First-principles data

r²SCAN run on amorphous indium zinc oxide with an atomic In:Zn ratio of 2:1, In atom (bonded to 6 O; 3.84 Å from the defect) at interstitial H (charge +1; as a hydroxyl; nearest metals Zn at 2.3 Å, In at 2.6 Å, In at 2.7 Å, In at 2.7 Å and In at 2.8 Å) (remark: such values missed their lab check, which had only other elements; a learned potential made the glass; the structure isn't a minimum in HSE06) finished: ¹¹⁵In nuclear quadrupole coupling constant (C_Q) = -176 MHz, asymmetry parameter of the nuclear quadrupole interaction = 0.68